formula  system  method  remark  result
m-HfO2(-111) with surface hydroxyls present as bridging OH (2.3 nm⁻²) and terminal OH (2.3 nm⁻²)  MoCl5 adsorbed on a full inhibitor layer of (dimethylamino)trimethylsilane (bound by SiMe3(NMe2) + H* → SiC3H9* + C2H7N; 3.1 per nm²), less one molecule per cell,, in-plane cell area 1.31 nm², pressure of the gas 10 Pa  transition-state theory on rev-vdW-DF2//r2SCAN+rVV10  not checked against measurements; the reference layer relaxed to a lower form; with estimated vibrations  log10 of the equilibrium fractional coverage by the intact molecule, ignoring reactions (400 °C) -8.5
clean TiN (100) facet  dicobalt hexacarbonyl tert-butylacetylene adsorbed on a full inhibitor layer of aniline (bound by aniline → C6H6N* + ½ H2; 4.5 per nm²), less one molecule per cell,, in-plane cell area 1.78 nm², pressure of the gas 10 Pa  transition-state theory on r2SCAN+rVV10  not checked against measurements; with estimated vibrations  log10 of the equilibrium fractional coverage by the intact molecule, ignoring reactions (250 °C) -7.6